Calculated properties

When As replacing N adjacent to Mn replacing Ga (As_N–Mn_Ga) in wurtzite gallium mononitride (charge -1, spin 5/2, about C3v symmetry, nucleus: Ga with 4 N at 1.90 to 1.96 Å, 3.23 Å from the atom with the most spin, mean of 6 alike) is calculated with DD-PBE0 on HSE06 geometries (remark: the isotropic part lacks core polarization), the isotropic ⁶⁹Ga hyperfine coupling a is 13.3 MHz and the axial ⁶⁹Ga hyperfine coupling b (A∥ = a + 2b) is 0.67 MHz. When Rh randomly substituted for Al in Al (aluminium) [Fm-3m] (concentration of 2.9 per 100 host sites) is calculated with DFT (PBEsol), the typical distance from Rh to the nearest Rh is 4.36 Å, the typical distance from Rh to the nearest Al is 2.70 Å and the typical distance from Al to the nearest Al is 2.80 Å. When a Se-on-Zn antisite (Se_Zn) in zinc blende ZnSe [F-43m] (total magnetic moment 0 μB for q = +2 and 1 μB for q = +1) is calculated with DD-r²SCAN (remark: a lower electronic state was found; such values missed their lab check), the relaxation energy (charge +2, from the geometry of charge +1) is 0.72 eV, the Huang Rhys factor (charge +2, from the geometry of charge +1) is 46, the effective phonon energy (charge +2, along the +2/+1 configuration coordinate) is 15 meV, the relaxation energy (charge +1, from the geometry of charge +2) is 0.95 eV, the Huang Rhys factor (charge +1, from the geometry of charge +2) is 60 and the effective phonon energy (charge +1, along the +2/+1 configuration coordinate) is 15 meV. We ran BEEF-vdW on rev-vdW-DF2 geometries on an ordered monolayer of the thiol C6HF5S (R-SH → RS* + ½ H2, R = pentafluorophenyl) on bare Ta(110) substrate (3.26 × 10¹⁴ molecules/cm², 2 per cell) (remark: not checked against measurements) and found that its work function of the uncoated surface is 5.01 eV. We ran PBE0-D3(BJ)//ωB97X-D3(BJ) on the gas-phase protolysis Co(EtCp)2 + CH3OH → Co(CH3O)(EtCp) + EtCpH (EtCpH: 1-ethylcyclopentadiene) (remark: the same calculation in ωB97M-V missed its lab check on transition metals' reaction enthalpies) and found that its reaction enthalpy at 298 K is 92.1 kJ/mol. When wurtzite ZnO doped with 8.33% Cd on the cation sites (film orientation (0001), +2% biaxial strain, single quasi-random Zn44Cd4O48 supercell, mono-domain) is calculated with DFT-LDA (remark: not checked against measurements), the piezoelectric constant e33 is 1.65 C/m², the piezoelectric constant e31 is -0.53 C/m², the piezoelectric constant e15 is -0.46 C/m² and the piezoelectric constant e31,f of a clamped film is -1.54 C/m². We ran HSE06 ΔSCF on r²SCAN+rVV10 geometries on an N atom (in a molecule with no bond to the surface; bonded to 2 C and Mo; one of 4 alike) of intact adsorbed Mo(NMe2)4 on SiO2(101) (α-cristobalite, single SiOH: 4.9 nm⁻²) (surface concentration Γ = 0.61 nm⁻²) (remark: not checked against measurements) and found that its core-level N 1s binding-energy shift (relative to N bonded to 2 C and Mo in gaseous Mo(NMe2)4) is 0.04 eV. We ran HSE06-D3//r²SCAN+rVV10 on adsorbed CO2 on clean GaAs(110) (associative (non-dissociative) adsorption at 0.74 nm⁻²) (remark: the same calculation in r2SCAN+rVV10 missed its lab check) and found that its adsorption energy (negative if bound) is -0.32 eV. When Pt replacing Mg (Pt_Mg) in B1 magnesium monoxide (charge +1, spin 1/2, about D4h symmetry, nucleus: Pt with 6 O at 2.06 to 2.26 Å, part of the defect and with the most spin) is calculated with r²SCAN on HSE06 geometries (remark: transition-metal guests' couplings missed their lab check; much of the isotropic part may be the PAW potential's error; the orbital term is left out, and may be large; in a test radical the isotropic part was over 25% off the all-electron value), the isotropic ¹⁹⁵Pt hyperfine coupling a is 95.5 MHz. When a C atom (bonded to 3 H and N; 1.5 Å above the adsorbate-free surface's top heavy atom; one of 2 alike) of intact adsorbed Hf(NEtMe)4 on pristine bixbyite-type In2O3(111) (surface concentration Γ = 0.56 nm⁻²) is calculated with HSE06 ΔSCF on r²SCAN+rVV10 geometries (remark: its lab check passed, but had no case like this), the core-level C 1s binding energy (from the vacuum level of the adsorbate-free surface, calibrated to one measured line) is 291.00 eV. We ran hybrid DFT (HSE06) on near-interfacial V_O defect with one N atom added, a-Al2O3 on a-InGaZnO4 (1.2 Å into the a-Al2O3 from interface 1) (remark: one site in one model; the passivant doesn't stay bonded at the defect; its depth differs with its charge; this method missed its lab check) and found that its isotropic N-14 hyperfine coupling of the atom with the most spin (charge state +4) is 17.6 MHz. We ran r²SCAN on HSE06 geometries on F replacing O adjacent to Mg replacing Ti (F_O–Mg_Ti) in rutile titanium(IV) oxide [P42/mnm] (charge 0, spin 1/2, about C1 symmetry, nucleus: Ti with 6 O at 1.85 to 2.11 Å, 2.11 Å from the atom with the most spin) (remark: this charge is never the stable one) and found that its quadrupole coupling eQVzz/h of ⁴⁷Ti is -13.3 MHz and its net spin on the atom (in its Voronoi cell) is -0.025 electrons. When a Zn atom (neighbours O at 1.91, 1.99 and 2.11 Å; H at 1.63 Å; nearest metal Zn at 2.67 Å; 1.63 Å from the defect) at an O vacancy holding one H (charge +1; as H on metal; the missing O was bonded to 1 In and 3 Zn; nearest metals Zn at 1.9 Å, Zn at 1.9 Å, In at 2.4 Å, Zn at 2.8 Å and In at 3.0 Å) in amorphous In-Zn-O with In:Zn = 1:2 is calculated with r²SCAN ΔSCF (remark: not checked against measurements; a learned potential made the glass; includes a lasting rearrangement of the glass; without the cell's charged background, about 0.2 eV higher per unit of positive charge), the core-level Zn 2p binding-energy shift (relative to its element's mean in the defect-free film) is 0.44 eV. We ran ωB97M-V/SMD//B3LYP-D4 on the second intermediate of Si-O bond breaking in the aqueous etching of SiO2 by HF (modeled with the SiF3-OSiH3 cluster) (2 further explicit waters, etchant at 1 mol/L, associative path; at this point: adduct) and found that its Si-O Wiberg bond order (bond to the leaving group) is 0.41, its intrinsic atomic orbital charge on the central Si is 2.01 e and its intrinsic atomic orbital charge on the leaving O is -0.84 e. We ran transition-state theory with Eckart tunneling on ωB97M-V//ωB97X-D3(BJ) on the gas-phase ligand exchange TiHCpCl2 + SiH4 → TiH2CpCl + SiH3Cl (remark: not checked against measurements) and found that its log10 of the reaction probability per collision (100 °C, high-pressure limit) is -17.6, its log10 of the reaction probability per collision (200 °C, high-pressure limit) is -14.9, its log10 of the reaction probability per collision (300 °C, high-pressure limit) is -13.1 and its log10 of the reaction probability per collision (400 °C, high-pressure limit) is -11.8. When vacancy-assisted Cr migration in TiSi (titanium monosilicide) [Pnma] (on the Ti site, paired with a V_Ti, axes b < c < a) is calculated with DFT (r2SCAN) (remark: not checked against measurements), the solute-vacancy binding energy (positive if they attract) is 0.23 eV. When As_Ga at the Ga core of the Lomer edge dislocation in GaP (gallium monophosphide) [F-43m] (Burgers vector 1/2⟨110⟩, line along ⟨110⟩, glide plane (001), core structure: 5/7 ring, one defect per 15.4 Å of line) is calculated with DFT (r2SCAN) (remark: this method missed its lab check in Si; the crystal between the cell's cores is strongly sheared), the binding energy to the dislocation (positive if they attract, charge 0) is 1.66 eV. We ran DFT (r2SCAN) on In at an Ru site in a-Ru50Zr50 (mean of the per-site values) (remark: not checked against measurements; a learned potential made the glass) and found that its substitution energy (against bulk In and bulk Ru) is 0.21 eV. We ran r²SCAN+rVV10 with HSE06 band edges on Bi on Ge's site in alpha-GeSe [Pnma] (with the pure elements as reservoirs) (remark: not checked against measurements) and found that its formation energy with Fermi level in mid gap is 0.17 eV and its most stable charge with Fermi level in mid gap is 1 e. We ran r²SCAN+rVV10//rev-vdW-DF2 on Si3H8* → SiH3SiH2SiH2* + H* on Br-precovered, Si-terminated Mo3Si(110) (7.4 Br/nm²) (surface cell area 1.35 nm²) (remark: not checked against measurements; it may split as it lands) and found that its reaction energy (each species adsorbed separately) is 0.24 eV. When the reaction AlCl3* → AlCl2* + Cl* on Al-terminated D023-ZrAl3(110) is calculated with harmonic transition-state theory on r²SCAN+rVV10//rev-vdW-DF2 (remark: the same calculation in rev-vdW-DF2 missed its lab check on barriers), the log10 of the forward rate constant in s⁻¹ (200 °C) is 10.8, the log10 of the forward rate constant in s⁻¹ (300 °C) is 11.2, the log10 of the forward rate constant in s⁻¹ (400 °C) is 11.4, the log10 of the backward rate constant in s⁻¹ (300 °C, per site at unit coverages) is 10.9 and the log10 of the reaction probability per collision from the gas (300 °C) is 0.0. When the aqueous cleavage of the Si-N bond of SiF3-NHSi(NH2)3 (a cluster model of silicon nitride) by HF with H3O⁺ (3 further explicit waters, etchant at 1 mol/L, its parts already together, associative path) is calculated with LC-ωPBE-D3(BJ)/SMD//B3LYP-D4 (remark: this method missed its lab check; in ωB97M-V/SMD it lies below a neighboring minimum, so is no barrier from that side), the Gibbs energy of the fourth transition state relative to the separated reactants (H transfer, 25 °C) is -94.3 kJ/mol. When the post-reaction complex for the gas-phase ligand metathesis RhHCl2 + BH3 → RhH2Cl + BH2Cl (triplet electronic state) is calculated with r²SCAN-D4//ωB97X-D3(BJ) (remark: not checked against measurements), the enthalpy at 298 K relative to the separated reactants is -141.4 kJ/mol. When a Zn atom (with a share of the trapped electrons; neighbours O at 2.03, 2.05 and 2.05 Å; nearest metal Zn at 2.54 Å; 1.27 Å from the defect) at an O vacancy (charge 0; the missing O was bonded to 4 Zn; nearest metals Zn at 1.3 Å, Zn at 1.7 Å, Zn at 1.8 Å, Zn at 2.9 Å and Zn at 3.5 Å) in amorphous Ga-Zn oxide (Ga:Zn = 1:5) is calculated with DFT (r2SCAN) (remark: such values missed their lab check; a learned potential made the glass), the quadrupole coupling C_Q of ⁶⁷Zn is 15.7 MHz and the field-gradient asymmetry η is 0.51.